Computed values

LDA run on Ga-doped polar orthorhombic Hf0.5Zr0.5O2 (Pca2₁) with Ga on 6.25% of cation sites and charge-compensating vacancies on 1.56% of O sites, film orientation (001), -1% biaxial strain, Hf15Zr15Ga2O63 simulation cell, one quasi-random structure (remark: not checked against measurements) finished: unit-cell dimension a = 5.133 Å, b lattice parameter = 4.936 Å, lattice parameter c = 5.046 Å
r²SCAN run on AlN (01-12) surface (P6_3mc), wurtzite structure, 18.3 Å slab, relaxed in the 1×1 cell, a corrugated cut whose sides interlock by 0.61 Å, with N outermost on both sides, on one of the slab's two faces, for the N atom 2.08 Å below the outermost atom (remark: may depend on the slab's thickness) finished: outward displacement from the ideal bulk position = -0.27 Å, in-plane displacement from the bulk position = 0.12 Å, Bader charge = -2.28 e, minimum N-Al distance = 1.826 Å, site-resolved magnetic moment = 0.18 μ_B
r²SCAN run on tungsten on the Sc sublattice at the Σ5 (210)[001] symmetric tilt grain boundary in L1₂-ordered Al3Sc, with 2.68 solute atoms per square nanometre finished: shortest W–Al interatomic distance = 2.66 Å, GB expansion along the plane normal, referenced to the clean GB = -0.01 Å
RPBE run on NH3 adsorbate on the clean (0001) surface of ruthenium, adsorbed without dissociation, 0.99/nm² finished: shortest N-Ru bond length between adsorbate and surface = 2.25 Å
PBE0-D3(BJ)//ωB97X-D3(BJ) run on gas-phase dissociative ionization e⁻ + MgMeCl → MgCl⁺ + CH3 + 2 e⁻ (remark: not checked against measurements) finished: minimum energy thermochemically required for the reaction at 0 K = 10.41 eV
r²SCAN run on W-site Si at the commensurate WSi2(110)/TaN(0001) heterointerface, with tetragonal WSi2 and Ta-terminated TaN of WC type, antisite at the most stable site, one per 0.71 nm², 4:9 coincidence cell, 0.2° rotation, TaN strained by 3.1% and 2.3% (remark: an idealized interface, with no sites tried inside the TaN) finished: nearest-neighbour Si-Si distance of the antisite atom = 2.36 Å, smallest Si-Ta interatomic spacing involving the antisite atom = 2.68 Å, smallest Si-W interatomic spacing involving the antisite atom = 2.85 Å, Si-antisite Bader charge = -0.45 e, site volume of the Si antisite atom by Voronoi analysis = 14.5 Å³
HSE06 on r2SCAN geometries run on amorphous Ga-Zn oxide (Ga:Zn = 2:1), O atom (bonded to 3 Ga; 3.30 Å from the defect) at an O vacancy (charge 0; the missing O was bonded to 3 Ga; nearest metals Ga at 1.4 Å, Ga at 1.6 Å, Ga at 2.3 Å, Zn at 3.2 Å and Ga at 3.3 Å) (remark: such values missed their lab check; a learned potential made the glass) finished: C_Q (e²qQ/h) of ¹⁷O = 4.58 MHz
r2SCAN-D4/SMD//B3LYP-D4 run on the aqueous oxidation of the Si-Si bond of SiH2(OH)-SiH2SiH3 (a cluster model of silicon) by H2O2, 3 further explicit waters, etchant at 1 mol/L, multistep oxidation (remark: this method missed its lab check; the change with temperature is unreliable) finished: log10 of the Eyring rate constant per bond (s⁻¹) at 80 °C and 1 M etchant = 2.4
HSE06 on r2SCAN geometries run on low-density amorphous InGaZnO4 (5.24 g/cm³), In atom (neighbours O at 2.11, 2.12, 2.12, 2.22 and 2.24 Å; nearest metal Ga at 3.35 Å; 4.34 Å from the defect) at an O vacancy (charge +1; the missing O was bonded to 1 In, 1 Ga and 2 Zn; nearest metals In at 1.9 Å, Zn at 2.3 Å, Zn at 2.4 Å, Ga at 2.7 Å and Zn at 3.6 Å) (remark: not checked against measurements; a learned potential made the glass; this method's Ga and In couplings were 30 to 70% too small in two measured radicals; the isotropic part lacks core polarization; this form is never the stable one in HSE06) finished: ¹¹⁵In hyperfine tensor average (A_xx + A_yy + A_zz)/3 = 66.4 MHz, smallest-magnitude principal value of the ¹¹⁵In hyperfine tensor = 65.8 MHz, second-strongest principal hyperfine coupling to the indium-115 nucleus = 66.0 MHz, strongest principal hyperfine coupling to the indium-115 nucleus = 67.4 MHz
r2SCAN+rVV10//rev-vdW-DF2 run on Al(C2H5)3* + CuCl* → Al(C2H5)3Cl* + Cu* step on the (001) surface of θ-CuAl2 with Al termination (remark: the same calculation in rev-vdW-DF2 missed its lab check; further bonds break past the saddle) finished: reaction barrier referenced to the separately adsorbed reactants = 0.59 eV
r2SCAN+rVV10//rev-vdW-DF2 run on MoCl5 adsorbed on the Mo(110) surface precovered with 14.3 × 10^14 Zn atoms/cm², cell cross-section 1.12 nm^2 (remark: the same calculation in rev-vdW-DF2 missed its lab check on clean surfaces) finished: adsorption energy ΔE_ads (exothermic negative) = -3.85 eV
r2SCAN+rVV10 run on β-Si3N4(0001) with 6.0 NH2/nm² and 6.0 NH/nm², band of the N-H stretch of hydrogen-bonded NH bonded to two Si (2 modes per cell) at the reacting site after the step N-H* + SiMe2(NMe2)2 → N-SiMe2(NMe2)* + HNMe2, supercell cross-section 1.5 nm² (remark: such values missed their lab check in r2SCAN+rVV10; the product may have lower forms) finished: harmonic vibrational frequency of the band's lowest mode = 3320 1/cm, highest harmonic frequency in the band = 3347 1/cm, harmonic vibrational wavenumber for light polarised along the surface normal = 3332 1/cm, harmonic wavenumber for an electric field parallel to the surface = 3326 1/cm
HSE06 (relaxed in HSE06) run on O interstitial in amorphous In-Ga-Zn-O (In:Ga:Zn = 1:3:6), at a site where it rests at charge 0 as a peroxide ion, with O bonded to Ga at 2.25 Å, In at 2.27 Å, and O bonded to Ga at 1.92 Å, Zn at 2.03 Å, Zn at 2.27 Å (remark: a learned potential made the glass; not checked against measurements, and a related check on crystals missed; one site in one model) finished: E_c − ε(1−/0) = 0.66 eV, E_c − ε(2−/1−) = 1.23 eV, ε(2−/0) − E_v = 1.73 eV, ε(1−/0) − E_v = 2.01 eV, ε(2−/1−) − E_v = 1.44 eV
ωB97M-V/SMD//B3LYP-D4 run on transition state 2 of the YCl2(H2O)-OY(OH)2(H2O) + HF2⁻ reaction in aqueous solution (Y–O scission, cluster model of Y2O3), 3 further explicit waters, etchant at 1 mol/L, a path on which the metal first binds the new group; at this point: Y-F forms finished: WBI of the Y–O bond to the leaving group = 0.45, intrinsic atomic orbital (IAO) charge on the Y center = 1.26 e, IAO charge on the leaving O = -0.83 e, Y-F Wiberg bond order (forming bond) = 0.07
rev-vdW-DF2 run on reaction Mo(N(CH3)2)(NH2)* + H* → Mo(NH2)* + HN(CH3)2* on Mo/N-terminated β-Mo2N(001) (remark: this method missed its lab check; the saddle is only one stage's, and another may be higher; DFT didn't follow the whole path) finished: reaction barrier referenced to the separately adsorbed reactants = 1.63 eV
rev-vdW-DF2//r2SCAN+rVV10 run on methanol adsorbed on clean Cu2O(111), adsorbed without dissociation, 0.81/nm² finished: adsorbate binding energy E_b (more negative = stronger binding) = -1.07 eV
HSE06 run on diamond cubic Si (Fd-3m), substitutional N atom neighboring a substitutional Al atom, charge -1, spin 1/2, about Cs symmetry, nucleus: Si with 4 Si at 2.35 to 2.36 Å, 5.84 Å from the atom with the most spin, mean of 2 alike finished: N↑ − N↓ in the atom's Voronoi cell = 0.018 electrons, s-orbital spin population in the atom's PAW sphere = 0.002 electrons, PAW-sphere p spin population of the atom = 0.006 electrons
ωB97M-V//ωB97X-D3(BJ) run on dissociative (e,2e) reaction of gas-phase SiCl(OSiH3) leading to neutral SiCl and structurally rearranged SiH3O⁺ (remark: not checked against measurements) finished: minimum energy thermochemically required for the reaction at 0 K = 11.65 eV
DD-RSH-CAM run on ScAl7N8 (Cm), Ti on Sc's site, an ordered alloy (remark: less sure for a partly filled d or f shell; this method missed its lab check) finished: ε(0/1+) − E_v = 4.16 eV, E_c − ε(0/1+) = 1.85 eV, ε(1−/0) − E_v = 5.67 eV, E_c − ε(1−/0) = 0.34 eV
PBEsol run on V,N-codoped polar orthorhombic Hf0.5Zr0.5O2 (Pca2₁) with V on 6.25% of cation sites and N on 3.12% of anion sites, zero stress, single Hf15Zr15V2O62N2 SQS, single domain, axis 1 ∥ long axis, axis 3 ∥ P (fluorite reference) (remark: not checked against measurements) finished: C44 = 79 GPa, C55 = 72 GPa, C66 = 113 GPa
r2SCAN+rVV10 run on freestanding (010)-oriented ZrO2 thin film 5 cation layers thick, cut from the ferroelectric orthorhombic Pca2_1 phase, bulk P ∥ c, clean slab (remark: not checked against measurements; it may have no barrier to the lower form; only metastable; the k-mesh can miss a band edge) finished: surface ionization potential on the side where the vacuum level lies higher = 7.28 eV, ionization energy of the surface with the lower vacuum level = 7.22 eV, E_vac − E_CBM at the surface with the higher vacuum level = 3.59 eV, electron affinity χ at the face with the lower vacuum level = 3.53 eV, calculated energy band gap (counting any surface states) = 3.69 eV
rev-vdW-DF2 run on Al/Ni-terminated NiAl(110) with one Al atom 2.1 Å below the surface replaced by Mg finished: Δz of Mg from the topmost clean-surface atoms (positive outward) = -2.10 Å, deviation of the magnesium atom from the regular lattice position = 0.02 Å, shortest Mg–Ni distance = 2.49 Å, shortest Mg–Al distance = 2.87 Å, net charge on magnesium (Bader partitioning) = 1.50 e, greatest distance moved by a host atom = 0.11 Å
r2SCAN+rVV10 run on 4-atom Mg cluster on the bare α-Al2O3(0001) surface, unreacted with the surface (remark: this method missed its lab check; the flat form isn't level) finished: energy of the heaped or upright form less the flat-lying form = -0.07 eV
one-shot HSE06 on r2SCAN+rVV10 orbitals and geometries run on isolated slab with 8 metal-atom layers built from bulk P21/c Hf0.5Zr0.5O2 in the (110) orientation, Hf and Zr ordered on alternate planes, bare slab biaxially strained by -1.5% (remark: not checked against measurements) finished: surface energy γ (mean of both faces, relative to the equally strained crystal) = 1.50 J m⁻², total energy minus that of the strain-free bulk P21/c structure = 455.8 meV per cation, E_bulk(parent crystal, same strain) − E_bulk(monoclinic P21/c, unstrained) = 21.8 meV per cation